First-principles data

Q: What does r2SCAN+rVV10 give for R-3c AlF3(01-12) on Pnma NiSi(001) (remark: this method missed its lab check)?
A: The electronic permittivity of the film along the normal is 1.98.

Q: What does r2SCAN+rVV10 give for YOF (0001) (R-3m)/MoSe2 monolayer (remark: this method missed its lab check)?
A: The electronic permittivity of the film along the normal is 3.11.

Task: estimate the r2SCAN+rVV10 result for YOF (0001) (R-3m)/Ni (111) (Fm-3m) (remark: this method missed its lab check).
Answer: electronic permittivity of the film along the normal 3.11

Q: What does r2SCAN+rVV10 give for Ca(OH)2 (0001) (P-3m1)/MoS2 monolayer (remark: this method missed its lab check)?
A: The electronic permittivity of the film along the normal is 2.49.

Q: What does r2SCAN+rVV10 give for Fm-3m BaF2(110) on P63/mmc Ru(10-10) (remark: this method missed its lab check)?
A: The electronic permittivity of the film along the normal is 2.30.

Task: estimate the r2SCAN+rVV10 result for SiO2 (10-10) (P3_221)/Ru (0001) (P6_3/mmc) (remark: this method missed its lab check).
Answer: electronic permittivity of the film along the normal 2.43

Q: What does r2SCAN+rVV10 give for Fm-3m SrF2(110) on Pnma SrRuO3(100) (remark: this method missed its lab check)?
A: The electronic permittivity of the film along the normal is 2.18.

Q: What does r2SCAN+rVV10 give for MgAl2O4 (100) (Fd-3m)/VN (100) (Fm-3m) (remark: this method missed its lab check)?
A: The electronic permittivity of the film along the normal is 2.94.

Task: estimate the r2SCAN+rVV10 result for Pnma YF3(010) on Im-3m Mo(110) (remark: this method missed its lab check).
Answer: electronic permittivity of the film along the normal 2.59

Q: What does r2SCAN+rVV10 give for Mg(OH)2 (0001) (P-3m1)/Ru (0001) (P6_3/mmc) (remark: this method missed its lab check)?
A: The electronic permittivity of the film along the normal is 2.56.

Q: What does r2SCAN+rVV10 give for AlGaN2 (010) (Pmc2_1)/Co (10-11) (P6_3/mmc) (remark: this method missed its lab check)?
A: The electronic permittivity of the film along the normal is 4.75.

Q: What does r2SCAN+rVV10 give for Fd-3m La2Zr2O7(110) on Im-3m Mo(110) (remark: this method missed its lab check)?
A: The electronic permittivity of the film along the normal is 4.49.